First-principles data

interstitial oxygen in amorphous InGaZnO4 quenched at 270 K/ps, mean across sites by HSE06 (relaxed in HSE06) + transition-state theory with r2SCAN prefactors (remark: a learned potential made the glass; not checked against measurements; it may sooner change its charge at some sites; a lower hop is often missed) -> log10 Γ for the lowest-barrier hop of the extra oxide ion, Γ in s⁻¹, q = -2, 100 °C 2.1, log10 Γ for the lowest-barrier hop of the extra oxide ion, Γ in s⁻¹, q = -2, 250 °C 5.1, log10 Γ for the lowest-barrier hop of the extra oxide ion, Γ in s⁻¹, q = -2, 400 °C 6.8